Calculated properties

bare (110) face of tungsten, reaction [C2H5O]* + MoF6 → F* + [C2H5O]MoF5* at a full inhibitor layer of ethanol (bound by EtOH → C2H5O* + ½ H2; 6.7 per nm²), less one molecule per cell,, surface cell area 1.48 nm²
functional: r²SCAN+rVV10
remark: other bonds change too; the reference layer relaxed to a lower form
transition-state Mo–O distance (reacting atoms): 2.53 Å
transition-state Mo–F distance (reacting atoms): 2.07 Å
transition-state F–W distance (reacting atoms): 2.04 Å

OH-terminated wurtzite ZnO(0001) with a bridging hydroxyl density of 5.6 nm⁻², reaction MoO2Cl2 → MoO2Cl* + Cl* at a full inhibitor layer of (dimethylamino)trimethylsilane (bound by SiMe3(NMe2) + H* → SiC3H9* + C2H7N; 2.8 per nm²), less one molecule per cell,, surface cell area 1.44 nm²
functional: r²SCAN+rVV10
remark: the polar slab has an unscreened field
transition-state Mo–O distance (reacting atoms): 2.14 Å
transition-state Cl–Zn distance (reacting atoms): 3.15 Å
transition-state Mo–Cl distance (reacting atoms): 3.44 Å
transition-state O–Zn distance (reacting atoms): 2.01 Å

bare (0001) face of cobalt, reaction MoO2Cl2 → MoOCl2* + O* at a full inhibitor layer of butylphosphonic acid (bound by BuPO3H2 → PC4H10O3* + ½ H2; 5.4 per nm²), surface cell area 1.47 nm²
functional: r²SCAN+rVV10
remark: an unconfirmed saddle; the inhibitors move aside, over an unknown barrier
transition-state Mo–O distance (reacting atoms): 2.53 Å
transition-state Mo–Co distance (reacting atoms): 2.88 Å
transition-state O–Co distance (reacting atoms): 1.98 Å

amorphous WO3 surface bearing 4.1 OH groups per square nanometer, a model of the native oxide on W metal, reaction [C2H5O]* + MoCl5 → Cl* + [C2H5O]MoCl4 at a full inhibitor layer of ethanol (bound by EtOH + OH* → C2H5O* + H2O; 3.4 per nm²), surface cell area 1.46 nm²
functional: r²SCAN+rVV10
remark: an unconfirmed saddle; one patch of a glass that a learned potential made
transition-state Mo–O distance (reacting atoms): 2.65 Å
transition-state Cl–W distance (reacting atoms): 3.38 Å
transition-state Mo–Cl distance (reacting atoms): 2.33 Å
transition-state O–W distance (reacting atoms): 1.98 Å

a-Al2O3 slab with 7.2 surface OH per nm², reaction MoCl5 → MoCl4* + Cl* at a full inhibitor layer of phenylphosphonic acid (bound by PhPO3H2 + OH* → PC6H6O3* + H2O; 3.6 per nm²), surface cell area 1.11 nm²
functional: r²SCAN+rVV10
remark: an unconfirmed saddle; one patch of a glass that a learned potential made; the slab has a lower form
transition-state Mo–O distance (reacting atoms): 2.93 Å
transition-state Cl–Al distance (reacting atoms): 2.99 Å
transition-state Mo–Cl distance (reacting atoms): 2.38 Å
transition-state O–Al distance (reacting atoms): 1.85 Å

a-SiO2 slab with 4.1 surface OH per nm², reaction [C8H18O3P]* + Mo(CO)6 → [C8H18O3P]Mo(CO)5* + CO at a full inhibitor layer of octylphosphonic acid (bound by OctPO3H2 + OH* → PC8H18O3* + H2O; 4.1 per nm²), less one molecule per cell,, surface cell area 1.45 nm²
functional: r²SCAN+rVV10
remark: an unconfirmed saddle; one patch of a glass that a learned potential made; the reference layer relaxed to a lower form; the slab has a lower form
transition-state Mo–O distance (reacting atoms): 2.78 Å
transition-state Mo–C distance (reacting atoms): 2.81 Å

bare TiN(100), reaction [C5H7O2]* + Mo(cht)(CO)3 → [C5H7O2]Mo(cht)(CO)2* + CO (Mo(cht)(CO)3 = tricarbonyl(cycloheptatriene)molybdenum) at a full inhibitor layer of acetylacetone (enol) (bound by Hacac → C5H7O2* + ½ H2; 3.4 per nm²), less one molecule per cell,, 1.78 nm² cell
functional: r²SCAN+rVV10
remark: a spectator ligand has slipped on or left its metal
transition-state Mo–O distance (reacting atoms): 2.24 Å
transition-state Mo–C distance (reacting atoms): 2.55 Å

a-HfO2 slab with 6.7 surface OH per nm², reaction [C5H13O2Si]* + MoCl5 → Cl* + [C5H13O2Si]MoCl4* at a full inhibitor layer of trimethoxy(propyl)silane (bound by Si(nPr)(OMe)3 + H* → SiC5H13O2* + CH4O; 2.5 per nm²), surface cell area 1.19 nm²
functional: r²SCAN+rVV10
remark: an unconfirmed saddle; one patch of a glass that a learned potential made
transition-state Mo–O distance (reacting atoms): 2.15 Å
transition-state Cl–Hf distance (reacting atoms): 2.62 Å
transition-state Mo–Cl distance (reacting atoms): 3.31 Å
transition-state O–Hf distance (reacting atoms): 4.81 Å